amorphous In-Ga oxide (In:Ga = 1:1), O atom (bonded to 2 In and 1 Ga; 3.63 Å from the defect) at interstitial H (charge -1; as a hydroxyl; nearest metals In at 2.5 Å, In at 2.5 Å, In at 2.6 Å, In at 2.8 Å and Ga at 3.0 Å)
functional: r2SCAN
remark: such values missed their lab check; a learned potential made the glass; metals trap two of the electrons, and in HSE06 such forms are almost never as stable as charge +1; includes a lasting rearrangement of the glass; the sign means little, as η is near 1
¹⁷O quadrupole coupling constant (C_Q): 4.62 MHz
electric-field-gradient (EFG) asymmetry η: 0.96

reaction of the F⁻ anion with Si(OSiH$_3$)$_2$F–OSiH$_3$ (model compound for SiO$_2$) that cleaves the Si–O linkage in water, 3 extra explicit H2O, [etchant] = 1 M, associative pathway
functional: LC-ωPBE-D3(BJ)/SMD//B3LYP-D4
remark: this method missed its lab check; no saddle was found, so a constrained structure stands in for it
G$_{rel}$(TS2) at 25 °C (Si–O bond rupture, isolated reactants = 0): 82.9 kJ/mol

non-crystalline In–Ga–Zn oxide with [In]:[Ga]:[Zn] = 1:3:6, O atom (bonded to 2 Ga and 1 Zn; 3.05 Å from the defect) at an O vacancy holding one H (charge -1; as H on metal; the missing O was bonded to 1 In, 1 Ga and 2 Zn; nearest metals Zn at 1.9 Å, Zn at 2.0 Å, Ga at 2.0 Å, In at 2.2 Å and Zn at 2.8 Å)
functional: r2SCAN
remark: not checked against measurements; a learned potential made the glass; it may ionize in a larger cell; metals trap two of the electrons, and in HSE06 such forms are almost never as stable as charge +1; without the cell's charged background, about 0.2 eV higher per unit of positive charge; with the core hole its sign may differ
initial-state O 1s binding energy relative to the average for oxygen in the defect-free film: 0.20 eV
initial-state O 1s core-level binding energy shift relative to the same atom in the defect-free structure: 0.02 eV

amorphous In-Ga-Zn oxide (In:Ga:Zn = 1:4:1), O atom (bonded to 1 In, 1 Ga and 1 Zn; 3.00 Å from the defect) at an O vacancy (charge 0; the missing O was bonded to 1 In and 2 Ga; nearest metals Ga at 1.3 Å, In at 1.9 Å, Ga at 2.0 Å, Zn at 3.3 Å and Ga at 3.4 Å)
functional: r2SCAN
remark: not checked against measurements; a learned potential made the glass; with the core hole its sign may differ
initial-state O 1s binding energy relative to the average for oxygen in the defect-free film: -0.22 eV
initial-state O 1s core-level binding energy shift relative to the same atom in the defect-free structure: -0.04 eV

reaction Rh(cod)(Cp)* + O* → Rh(cod)* + cyclo[CH(O)CHCHCHCH]* on Rh(211), cod: 1,5-cyclooctadiene
functional: optB88-vdW//rev-vdW-DF2
remark: this method puts whole depositions too far uphill; an adsorbate's ring lies on the surface, and has nearly left its metal
reaction energy with each species adsorbed separately: -0.79 eV

Mo segregated at the Σ3 (112)[1-10] symmetric tilt grain boundary in fcc Cu, 1 solute atom per 0.63 nm²
functional: RPBE
remark: only its sign in r2SCAN was checked against measurements
effect of solute on work of separation, per solute atom, Rice-Wang (positive = cohesion-enhancing, negative = embrittling), ground-state solute site on either fracture surface: 0.09 eV

S on Si's site with added H near the interface of pseudomorphic Si0.75Ge0.25 on Si(001), 3.4 Å on the silicon side of interface no. 1
functional: HSE06
remark: one site in one model; not checked against measurements
binding energy with respect to atomic H (positive = exothermic binding), q = +1 → +1: 2.54 eV
binding energy with respect to atomic H (positive = exothermic binding), q = 0 → 0: 2.43 eV
binding energy relative to an isolated H atom (positive if bound) with the Fermi level at the valence band maximum of Si$_{0.75}$Ge$_{0.25}$: 2.31 eV
E$_{bind}$(H) (isolated-atom reference, exothermic positive, E$_F$ at midgap of Si$_{0.75}$Ge$_{0.25}$): 2.54 eV
BE w.r.t. free H atom (positive = bound, E$_F$ at Si$_{0.75}$Ge$_{0.25}$ CB edge): 2.43 eV

gaseous TaEt, name: ethyltantalum
functional: binary-encounter-Bethe (BEB) theory on G0W0 levels//ωB97X-D3(BJ)
remark: not checked against measurements
electron-impact ionization rate constant (Maxwellian EEDF, T$_e$ = 2 eV): 2.4e-15 m³/s
electron-impact ionization rate constant (Maxwellian EEDF, T$_e$ = 3 eV): 1.1e-14 m³/s
electron-impact ionization rate constant (Maxwellian EEDF, T$_e$ = 5 eV): 4.1e-14 m³/s
electron-impact ionization rate constant (Maxwellian EEDF, T$_e$ = 10 eV): 1.4e-13 m³/s